Q: What does GFN1-xTB (tight binding) give for Al3PAs2 (space group P3m1, No. 156)?
A: The elastic stiffness constant C44 is 26.49 GPa, the VRH Poisson's ratio is 0.303, the calculated Vickers hardness (empirical relation) is 4.691 GPa, the longitudinal sound velocity v_l (polycrystalline) is 5.710 km s⁻¹, the polycrystalline transverse sound velocity is 3.037 km s⁻¹ and the Θ_D (elastic) is 363.3 K.